Q: What does r2SCAN+rVV10 give for a 2D slab of orthorhombic ordered W₀.₅Mo₀.₅O₃ (space group Pmn2₁, #31) (2 layers)?
A: The mean distance to the nearest neighbour is 1.776 Å, the height between the outermost atoms is 13.26 Å and the mean spacing of the layers is 6.977 Å.

Task: estimate the PBEsol result for a (110) thin film of PbCdPt (about 9 Å thick, with Li for the outermost Cd).
Answer: mean distance to the nearest neighbour 2.715 Å, height between the outermost atoms 6.909 Å and distance from a replaced site to the nearest atom of the rest of the film 2.721 Å